Computed values

Formula & Symmetry & experiment & Functional & Result \\
\hline
NaBaNb2O6 & P4/mmm & - & r²SCAN & density 5.61 g/cm^3; formation energy with respect to competing phases 0 meV per atom; crystal binding energy relative to isolated atoms 6.23 eV per atom; N(EF) 0.18 per eV per atom \\
Pd2Ag2Al & I4/mmm & - & r²SCAN & density 9.76 g/cm^3; formation energy with respect to competing phases -1 meV per atom; crystal binding energy relative to isolated atoms 4.00 eV per atom; N(EF) 0.23 per eV per atom \\
CsHg2Cl5 & P21/m & - & r2SCAN+rVV10 & density 5.09 g/cm^3; formation energy with respect to competing phases 0 meV per atom; crystal binding energy relative to isolated atoms 2.36 eV per atom \\
HgCd3O4 & Pmn21 & - & r²SCAN & density 7.53 g/cm^3; formation energy with respect to competing phases 113 meV per atom; crystal binding energy relative to isolated atoms 2.82 eV per atom \\
NaZnSb2 & Pmmn & - & r2SCAN+rVV10 & density 5.28 g/cm^3; formation energy with respect to competing phases 74 meV per atom; crystal binding energy relative to isolated atoms 2.33 eV per atom; N(EF) 0.25 per eV per atom \\
CsCl-type LiHg & - & - & r²SCAN & density 9.61 g/cm^3; formation energy with respect to competing phases -39 meV per atom; crystal binding energy relative to isolated atoms 1.40 eV per atom; N(EF) 0.29 per eV per atom \\
CuGa3As2Te2 & P-4m2 & - & r2SCAN+rVV10 & density 5.71 g/cm^3; formation energy with respect to competing phases 16 meV per atom; crystal binding energy relative to isolated atoms 3.41 eV per atom \\
D03 Fe3Ga & Fm-3m & - & r²SCAN & density 8.10 g/cm^3; formation energy with respect to competing phases 65 meV per atom; crystal binding energy relative to isolated atoms 4.27 eV per atom; N(EF) 1.19 per eV per atom \\
Pd7Cu & Fm-3m & - & OFR2 & density 11.77 g/cm^3; N(EF) 1.77 per eV per atom \\
La7GeP5 & C2/m & - & r2SCAN+rVV10 & density 5.12 g/cm^3; formation energy with respect to competing phases 42 meV per atom; crystal binding energy relative to isolated atoms 5.50 eV per atom; N(EF) 0.22 per eV per atom \\
antifluorite potassium monoxide & - & density 2.32 g/cm³ (cubic, 298 K), cohesive energy 2.73 eV per atom & r²SCAN & density 2.43 g/cm^3; formation energy with respect to competing phases -194 meV per atom; crystal binding energy relative to isolated atoms 2.68 eV per atom \\
inverse trirutile Cr2TeO6 & - & - & r2SCAN+U & density 5.79 g/cm^3; formation energy with respect to competing phases -124 meV per atom \\